Task: estimate the r2SCAN result for the $\mathrm{Sn_{Ga}}$–$\mathrm{Sn_{Ga}}$ complex in wurtzite GaN.
Answer: ε(+/2+) − E$_v$ 2.39 eV

Task: estimate the r2SCAN+rVV10 with HSE06 band edges result for $\mathrm{V_{S}}$ in 1T-HfS$_2$ (P$\bar{3}$m1) (optimal growth conditions for forming the defect) (remark: further charges may be stable).
Answer: formation energy with the Fermi level at midgap 1.36 eV

Q: What does HSE06 give for a (100) slab of BaLu$_2$O$_4$ (Pnma) (a half-occupied layer of Ba termination above O, from the bulk band edges)?
A: The conduction band minimum below the vacuum level is -0.91 eV.

Task: estimate the r2SCAN with HSE06 band edges result for $\mathrm{Rh_{Zr}}$ in tetragonal ZrO$_2$ (optimal growth conditions for forming the defect) (remark: further charges may be stable).
Answer: formation energy with the Fermi level at midgap 1.82 eV

Task: estimate the r2SCAN+rVV10 result for LaSmNBr3 (C2/m) (remark: 4f levels left out).
Answer: E_above_hull 29 meV/atom and D$_{calc}$ 5.42 g/cm³

Task: estimate the r2SCAN result for the (10-1) surface of CsSi(P2O7)F (P21) (ending in F over Si, O and CsO2, from the bulk band edges).
Answer: conduction band minimum below the vacuum level 1.32 eV

Q: What does r2SCAN+rVV10 give for a small electron polaron in Sr$_2$GaSiP (P2$_1$/m) (remark: no self-trapped carrier was found)?
A: The E$_{ST}$ is 0.00 eV.

Task: estimate the r2SCAN result for a configurationally random alloy of TeO$_{1.875}$S$_{0.125}$ (P4$_1$2$_1$2).
Answer: mixing energy per atom (ΔE$_{mix}$) 29.1 meV/atom, symmetric Margules parameter W 0.745 eV per shared site, D$_{calc}$ 5.60 g/cm³ and departure of the cell volume from Vegard's law (positive if larger) 1.8 %

Q: What does r2SCAN with HSE06 band edges give for Mg on La's site in Ca2LaNbO6 (Pc) (in the growth that favours it most)?
A: The ΔE$_f$(q = +1) with the Fermi energy at the VBM is 1.82 eV, the ΔE$_f$(q = 0) with the Fermi energy at the VBM is 2.15 eV and the ΔE$_f$(q = -1) with the Fermi energy at the VBM is 3.25 eV.

Q: What does r2SCAN+U give for a (110) slab of α-Ni$_2$SiO$_4$ (a half-occupied layer of Ni termination above 2 O, SiO, O, Ni, a half-occupied layer of Ni and Ni)?
A: The Ni magnetic moment (topmost sites, within atomic spheres) is 1.52 μB.

Task: estimate the r2SCAN with HSE06 band edges result for $\mathrm{Ag_{Cd}}$ in zinc-blende CdS (remark: further charges may be stable).
Answer: ε(-/0) − E$_v$ 0.91 eV and E$_c$ − ε(-/0) 1.20 eV
In the lab, CdS (P63mc) shows a defect level above the valence band of 260 meV (for Ag, acceptor).

Task: estimate the HSE06 result for the $\mathrm{Be_{B}}$–$\mathrm{Be_{B}}$ complex in c-BN.
Answer: binding energy (($\mathrm{Be_{B}}$–$\mathrm{Be_{B}}$)$^{-}$ from $\mathrm{Be_{B}}^{-}$ + $\mathrm{Be_{B}}^{-}$ + h⁺, energy released on pairing) 0.56 eV and binding energy (($\mathrm{Be_{B}}$–$\mathrm{Be_{B}}$)$^{2-}$ from $\mathrm{Be_{B}}^{-}$ + $\mathrm{Be_{B}}^{-}$, energy released on pairing) -0.80 eV

Q: What does r2SCAN+rVV10 with HSE06 band edges give for $\mathrm{Y_{i}}$ in Y$_3$Au$_3$Bi$_4$ (I$\bar{4}$3d) (optimal growth conditions for forming the defect) (remark: further charges may be stable)?
A: The formation energy with the Fermi level at midgap is 4.20 eV.

Q: What does r2SCAN give for a (40$\bar{1}$) slab of InCr$_5$Se$_8$ (Cm) (Se termination above Cr, Se, 2 Se, Cr and In)?
A: The work function is 5.40 eV.

Q: What does r2SCAN+rVV10 with HSE06 band edges give for $\mathrm{V_{Te}}$ in InAlTe$_3$ (Cc) (Wyck. 4a, frac. coords. 0.39 0.43 0.65) (remark: further charges may be stable)?
A: The emission FWHM at room temperature for hole capture in charge state -1 is 0.33 eV.

Q: What does r2SCAN+rVV10 with HSE06 band edges give for $\mathrm{V_{Sb}}$ in tetradymite-type Sb$_2$Te$_2$Se?
A: The ε(-/0) − E$_v$ is 0.00 eV, the E$_c$ − ε(-/0) is 0.34 eV, the ε(2-/-) − E$_v$ is 0.00 eV, the E$_c$ − ε(2-/-) is 0.34 eV, the ε(3-/2-) − E$_v$ is 0.01 eV and the E$_c$ − ε(3-/2-) is 0.34 eV.

Q: What does r2SCAN+U give for a random alloy of VRhO3 (R-3c)?
A: The mean first-shell distance R for V–O pairs is 2.03 Å and the mean first-shell distance R for Rh–O pairs is 2.05 Å.

Q: What does r2SCAN give for a (111) slab of B2 ScAg (Pm$\bar{3}$m) (Ag termination above Sc)?
A: The work function is 3.52 eV.

Q: What does r2SCAN+rVV10 with HSE06 band edges give for $\mathrm{Na_{i}}$ in zinc-blende InP (F$\bar{4}$3m) (optimal growth conditions for forming the defect)?
A: The ΔE$_f$(q = +1) with the Fermi energy at the VBM is -0.21 eV and the ΔE$_f$(q = 0) with the Fermi energy at the VBM is 1.19 eV.

Task: estimate the r2SCAN on a learned potential's paths result for zinc diffusing interstitially in 6H-ZnS (ion charge: 2, path: the easiest that leads in all three directions).
Answer: E$_m$ (3D) 0.76 eV

Task: estimate the r2SCAN with HSE06 band edges result for Cl on O's site in Ca3(BO3)2 (R-3c).
Answer: E$_{ZPL}$ (hole capture, initial charge -1) 4.14 eV, lattice relaxation energy for hole capture by the -1 charge state 1.93 eV, mean phonon energy of the q → q + 1 hole-capture transition with q = -1 94 meV, Huang–Rhys factor (lower bound) for hole capture in the -1 charge state 20.5, classical barrier height E$_b$ for nonradiative h⁺ capture at q = -1 0.64 eV and vertical emission energy for radiative hole capture by the -1 state 2.21 eV

Task: estimate the r2SCAN result for a (10$\bar{1}$1) slab of Co$_3$Si (P6$_3$/mmc) (2 Co termination above CoSi).
Answer: work function 4.35 eV

Task: estimate the r2SCAN result for a (100) slab of PbFCl-type LaSF (LaSF termination above LaSF).
Answer: surface relaxation Δz of the outer La atoms (relative to the slab center, outward positive) -0.07 Å, surface relaxation Δz of the outer S atoms (relative to the slab center, outward positive) -0.04 Å and surface relaxation Δz of the outer F atoms (relative to the slab center, outward positive) 0.95 Å

Q: What does r2SCAN give for the (100) surface of TiTaN (Pnma) (ending in half a plane of TiN over Ta)?
A: The work function is 3.51 eV.

Task: estimate the r2SCAN result for a (111) slab of fcc Cs (Cs termination above Cs).
Answer: azimuthally averaged tensile surface stress 0.0 N/m

Task: estimate the r2SCAN result for a dilute Ge solute in La6Pd13Zn4 (Im-3m) (remark: it replaces Pd; with a chemical potential of -0.99 eV for the replaced atom).
Answer: E$_{sol}$ relative to the pure solute element -1.07 eV

Q: What does r2SCAN give for a (103) slab of Y$_3$Au$_2$In (P4/mmm) (Y termination above YAu$_2$In)?
A: The work function is 3.57 eV.

Task: estimate the r2SCAN result for a (10$\bar{1}$0) slab of hexagonal VSi$_2$ (a half-occupied layer of V termination above 2 Si).
Answer: surface energy σ 2.34 J/m²

Q: What does r2SCAN give for Ti on Si's site next to a vacancy of N in β-Si3N4 (P63/m)?
A: The ε(+/3+) − E$_v$ is -0.35 eV, the ε(0/+) − E$_v$ is 1.32 eV, the ε(-/0) − E$_v$ is 2.28 eV, the ε(2-/-) − E$_v$ is 3.45 eV and the ε(3-/2-) − E$_v$ is 4.85 eV.

Q: What does r2SCAN+rVV10 with HSE06 band edges give for $\mathrm{N_{S}}$ in Cu$_2$ZnGeTe$_3$S (Cm) (optimal growth conditions for forming the defect)?
A: The formation energy with the Fermi level at midgap is 2.02 eV.

Task: estimate the HSE06 result for a (100) slab of defect chalcopyrite HgGa$_2$S$_4$ (a half-occupied layer of S termination above a half-occupied layer of S and HgGa$_2$, from the bulk band edges).
Answer: conduction band minimum below the vacuum level 4.88 eV

Q: What does r2SCAN give for a (010) slab of Ca$_2$TiO$_4$ (Fddd) (2 O termination above Ca, from the bulk band edges)?
A: The IP is 6.95 eV.